Computed values

A Cl atom (bonded to W; Cl-W 2.35 Å) of intact adsorbed WCl6 on bare Ir(111) (coverage 0.98 per nm²) was studied in PBEsol ΔSCF on r2SCAN+rVV10 geometries (remark: not checked against measurements; at best metastable, as a reacted form is lower; a charge-transfer final state, so the main line may lie higher), where its ΔBE(Cl 2p3/2) vs. Cl bonded to W in WCl6(g) (adsorbate-free surface work function Φ added) equals -2.52 eV.
The Al PKA in aluminum antimonide (AlSb) (space group F-43m) (PKA bonded to 4 Sb, 144-atom supercell, T = 0 K, recoil about 3° off [111] and 3° from the direction to a bonded neighbor, impact parameter 0.1 Å with the Sb atom 2.7 Å ahead, single trajectory at a PKA energy of 13.1 eV) was studied in HSE06 on r2SCAN geometries (remark: not checked against measurements), where its trajectory maximum of E_pot − E_pot(perfect crystal) equals 11.22 eV.